DFT results

At the PBEsol level, an ordered alloy with Si on 1 of 8 P sites in InP (F-43m) (neutral In8P7Si cell of symmetry F-43m, in tension along [111], other stresses relaxed) shows a tensile stress (true) at 15% extension of 11.6 GPa, a tensile stress (true) at 17.5% extension of 12.2 GPa, a tensile stress (true) at 18.8% extension of 12.2 GPa, a tensile stress (true) at 19.4% extension of 12.1 GPa and a tensile stress (true) at 20% extension of 11.7 GPa. At the DD-PBE0 on r2SCAN geometries level, Nb_i in amorphous Si3N4 (EF halfway between the valence and conduction band edges) (remark: not checked against measurements; a learned potential made the glass; the guest binds to a flaw of the glass in some cells) shows a preferred charge state of 1 e. According to HSE06 on r2SCAN geometries, a Zn atom (bonded to 3 O; to 4 O without the defect; 1.87 Å from the defect) at an O vacancy (charge 0; the missing O was bonded to 4 Zn; nearest metals Zn at 1.6 Å, Zn at 1.8 Å, Zn at 1.9 Å, Zn at 2.1 Å and Zn at 3.5 Å) in amorphous In-Zn oxide (In:Zn = 1:3) (remark: such values missed their lab check; a learned potential made the glass) has a C_Q(⁶⁷Zn) of 16.3 MHz. According to r2SCAN+rVV10, a free-standing (-111) film of 6 cation layers cut from monoclinic (P21/c) Hf0.5Zr0.5O2 (Hf and Zr in alternate planes, with 2 H2O taken up on each face, doped with 1 Sr for Hf and 1 O vacancy per 44 Å² cell, dopants in the second cation layer at the face with the higher vacuum level before doping) (remark: not checked against measurements) has an average effective coordination number (ECN) of strontium atoms of 7.5, an average bond length around strontium of 2.469 Å, an average Bader charge on the strontium atoms of 1.60 e, a minimum distance r_min from Sr to the O vacancy site of 3.63 Å and an average change in host bond vectors far from the dopant sites of 0.02 Å. At the HSE06 on r2SCAN geometries level, a Ga atom (bonded to 4 O; 3.49 Å from the defect) at an O vacancy holding one H (charge -1; as H on metal; the missing O was bonded to 3 Ga; nearest metals Ga at 1.6 Å, Ga at 1.7 Å, Ga at 2.2 Å, Zn at 3.3 Å and Ga at 3.5 Å) in amorphous GaZnO_x (Ga/Zn = 2/1) (remark: such values missed their lab check; a learned potential made the glass; metals trap two of the electrons) shows a ⁷¹Ga C_Q of 31.7 MHz. According to HSE06 on r2SCAN geometries, the nearest metal to an H on metal at an O vacancy holding one H (charge -1; with two electrons trapped on metals) in amorphous mixed oxide of indium, gallium and zinc in the atomic proportions 3:1:1 (remark: such values missed their lab check, which had only other elements; a learned potential made the glass; most sites may ionize in a larger cell; some sites include a lasting rearrangement of the glass; most sites are probably less stable than at charge +1) has a mean magnitude of the ¹¹⁵In quadrupolar coupling constant C_Q over 11 sites where that atom is In of 298 MHz, a ¹¹⁵In quadrupole coupling e²qQ/h (C_Q), smallest magnitude among 11 sites occupied by In of 162 MHz, a ¹¹⁵In nuclear quadrupole coupling constant C_Q (absolute value, maximum over 11 indium sites) of 459 MHz, a site-to-site variation in the absolute ¹¹⁵In quadrupole coupling constant C_Q (1σ, 11 indium sites) of 80 MHz, an average absolute quadrupolar coupling constant C_Q of In-115, 4 sites bonded to 4 O and 1 H of 354 MHz and an average absolute quadrupolar coupling constant C_Q of In-115, 6 sites bonded to 5 O and 1 H of 262 MHz. At the DD-r2SCAN level, S on O's site next to interstitial H in monoclinic HfO2 (P21/c) (on the O site with 3 Hf neighbours at a mean 2.08 Å, net spin 0 μB at charge +3 and 1 μB at charge +2) (remark: it has rearranged away from the named sites; a lower electronic state was found; one charge is never the lowest (negative U); such values missed their lab check) shows a lattice relaxation energy in charge state +3, starting from the relaxed structure of charge state +2 of 2.52 eV, a mean number of phonons emitted (Huang–Rhys factor) on relaxing in charge state +3 from the charge +2 geometry of 43, an effective mode energy in charge state +3, one-dimensional +3/+2 configuration coordinate of 56 meV, a lattice relaxation energy in charge state +2, starting from the relaxed structure of charge state +3 of 2.39 eV, a mean number of phonons emitted (Huang–Rhys factor) on relaxing in charge state +2 from the charge +3 geometry of 75 and an effective mode energy in charge state +2, one-dimensional +3/+2 configuration coordinate of 30 meV. At the r2SCAN+rVV10//rev-vdW-DF2 level, HCl(ads) → Cl(ads) + H(ads) on Ir(111) with 7.8 Cl atoms per nm² preadsorbed (slab area 1.03 × 10⁻¹⁴ cm² per cell) (remark: the same calculation in rev-vdW-DF2 missed its lab check on clean surfaces' barriers; the search may have missed a lower arrangement of the layer; it binds differently on the clean surface) shows a transition-state energy relative to that on the clean surface, both referenced to the gas phase of 0.72 eV. At the RPBE//rev-vdW-DF2 level, SiHCl3 adsorbed on the Cp-precovered, Co/Si-terminated CoSi(100) surface (1.9 Cp/nm²) (slab area 1.56 × 10⁻¹⁴ cm² per cell) (remark: the same calculation in rev-vdW-DF2 missed its lab check on clean surfaces) shows an Ead (negative = bound) of 0.25 eV. At the r2SCAN on HSE06 geometries level, a defect pair of S at the O position and Zr at the Si position in quartz (silica) (No. 154) (charge state +1, total spin 1/2, approximate point group C1) shows a net spin magnetization summed over all O sites of 0.15 electrons, a net spin magnetization summed over all S sites of 0.85 electrons, a net spin magnetization summed over all Si sites of 0.00 electrons and a net spin magnetization summed over all Zr sites of -0.01 electrons. According to HSE06 on r2SCAN geometries, an O atom (bonded to 4 Zn; 3.36 Å from the defect) at interstitial H (charge -1; as a hydroxyl; nearest metals Zn at 2.2 Å, Zn at 2.4 Å, Zn at 2.4 Å, Zn at 2.4 Å and Zn at 2.7 Å) in amorphous GaZnO_x (Ga/Zn = 1/2) (remark: such values missed their lab check; a learned potential made the glass; metals trap two of the electrons, and in HSE06 such forms are almost never as stable as charge +1; includes a lasting rearrangement of the glass) has an oxygen-17 quadrupolar coupling C_Q of -1.93 MHz. According to RPBE//rev-vdW-DF2, the elementary step Si3H8* → SiH3SiH2SiH2* + H* on the Si termination of NiSi2(111) at 8.7 nm⁻² Cl precoverage (slab area 1.15 × 10⁻¹⁴ cm² per cell) (remark: not checked against measurements; the surface itself rearranges; the layer rearranges into a higher form than its reference, and a lower one may exist) has a surface reaction energy ΔE, each adsorbate in its own cell of 1.72 eV.